PbCdSn2Te4 in C2/m by DFT-r2SCAN => minimum nearest-neighbour distance 3.073 angstrom
PbTe in P6_3/mmc, (11-20) slab, 13.5 Å thick layer by DFT-HSE06 => E_vac − E_VBM 4.71 eV [measured: PbTe (Fm-3m): ionisation energy = 5 eV (photoemission threshold)]
B-Ta2O5, (001) slab, 10.7 Å thick layer by PET-OMAD-S (machine-learned potential) => specific surface energy 1.75 J/m2
Ti2NbSn in Fm-3m, neutral Ti_Sn, supercell of 32 atoms by WC => density of states N(E) averaged over approximately EF ± 0.4 eV 0.995 states/eV per atom
Ru7CoAl8 in Cmmm, neutral Co-on-Ru antisite (site 1 of 4), 32-atom cell by DFT-PBEsol => density of states N(E) averaged over approximately EF ± 0.4 eV 0.748 states/eV per atom
SnGe5 in C222_1, N_Ge (site 2 of 4), on 1 of 20 sublattice sites by r2SCAN+SOC => density of states N(E) averaged over approximately EF ± 0.4 eV 0.114 states/eV per atom
Zn3Mo2O9 in P2_1/m, Ge_Zn (site 2 of 3), on 1 of 6 sublattice sites by DFT-HSE06 => a-axis lattice constant 7.820 angstrom, b lattice parameter 7.188 angstrom, unit cell dimension c 8.463 angstrom, doped-site bond distance d_avg, averaged over the 5 nearest neighbours 2.212 angstrom, ΔV/V (per-atom volumes) 2.169 %
NiFe, thin film exposing the (110) face, ~10 Å thick ({110} of the parent cubic lattice), outermost Fe replaced by Mn by HSE12s => work function Φ 3.70 eV
CdSn2As2 in R-3m, (11-20) slab, 6.1 Å thick layer by DFT-PBEsol => specific surface energy 0.65 J/m2
HfZrI2Br2Cl2 in C2 by r2SCAN+D3(BJ) => avg. distance from I to its 2 NNs 2.886 angstrom, avg. distance from Br to its 2 NNs 2.675 angstrom
Bi2O2Se in C2/c, (100) slab, 8.3 Å thick layer by HISS+SOC => calculated smallest direct gap 2.452 eV
MgWSe4 in P2/c by PET-OMAD-S (machine-learned potential) => bulk modulus K 55 GPa
Hf5Zn in P4/mmm, neutral V_Hf (site 2 of 3), zinc-rich, 24 atoms/cell by SevenNet-0 (machine-learned potential) => defect formation enthalpy ΔHf 1.87 eV
Ag3Te in I4/mmm, (100) slab, 4.3 Å thick layer by DFT-PBEsol => density of states N(E) averaged over approximately EF ± 0.2 eV 0.119 states/eV per atom
InSb2Te2Se2 in P2/m by rev-vdW-DF2 => V/N 29.2 Å3/atom
Y6Al2C in Fm-3m, (111) slab, 22.1 Å thick layer by DFT-HSE06 (remark: doubtful: it includes the strain energy of another functional's geometry) => specific surface energy 1.04 J/m2
SeO2 in Pmc2_1 by evGW@r2SCAN => calculated bandgap 6.47 eV
Al in I4/mmm, (110) slab, 16.0 Å thick layer by DFT-r2SCAN => work function Φ 4.37 eV [measured: Al (fcc, Fm-3m): work function = 4.28 eV ((110) face)]
Mg4CeNdSi4 in I4/mmm by SevenNet-0 (machine-learned potential) => speed of sound (shear waves, polycrystal) 2.840 km/s, θD from the mean sound velocity 343.9 K
thortveitite-type Sc2Si2O7, Pd_Sc, doped with 16.7% palladium by optB88-vdW => calculated maximum gap around the Fermi energy 2.265 eV, calculated gap between the highest occupied and lowest unoccupied levels 0.681 eV
Pb5SnS6 in C2/m, (010) slab, 18.7 Å thick layer by vdW-DF3-opt1 => work function Φ 4.22 eV
GaCl in C2/m, neutral Cl_Ga, supercell of 32 atoms by rVV10 (remark: doubtful) => total magnetization of the cell 0.499 μ_B, largest local magnetic moment (spin contribution) 0.060 μ_B
SrPtCuZn in R3m, neutral Zn_Pt, supercell of 32 atoms by r2SCAN+SOC => density of states N(E) averaged over approximately EF ± 0.4 eV 0.370 states/eV per atom
BaSrGa4O8 in Imm2, Sn_Ga, on 1 of 8 sublattice sites by DFT-r2SCAN => total magnetization of the cell 1 μ_B, largest local magnetic moment (spin contribution) 0.159 μ_B
Y2Pt6Si in C2/m, (100) surface, 9.3 Å film by DFT-r2SCAN => specific surface energy 1.69 J/m2
Nb3Ni in Pm-3n, Cu_Ni, on 1 of 8 sublattice sites by DFT-HSE06 => density of states N(E) averaged over approximately EF ± 0.4 eV 0.842 states/eV per atom
InRhBr6 in C2, nanosheet, 1 ML by rev-vdW-DF2 => average electron effective mass 2.35 m₀
La2Rh2Ga in Cmce, (110) slab, 10.1 Å thick layer by DFT-HSE06 => calculated bandgap 0.00 eV
PtRhNiAl3 in I4/mmm by OFR2 => density of states N(E) averaged over approximately EF ± 0.4 eV 0.371 states/eV per atom
Ir4CuAl2Ga in Fmm2 by r2SCAN-L (remark: doubtful: it includes the strain energy of another functional's geometry) => enthalpy of mixing ΔH_mix from the I4/mmm end members Ir4CuGa3 and Ir4CuAl3 6.368 meV atom⁻¹
B2NP in Pmn2_1, (100) slab, 4.3 Å thick layer by DFT-PBEsol => electron affinity (EA) 5.16 eV
MnIr4Ga3 in I4/mmm, neutral Ga_Mn, supercell of 32 atoms by DFT-r2SCAN => density of states N(E) averaged over approximately EF ± 0.4 eV 0.206 states/eV per atom, DOS spin polarization near EF 38.40 %, total magnetization of the cell 14.16 μ_B, largest local magnetic moment (spin contribution) 4.011 μ_B